We ran PBEsol on the (100) orthorhombic ScNbO4 surface (Pmn2_1) (slab thickness = 5.1 Å) and found that its specific surface energy is 0.96 J m-2.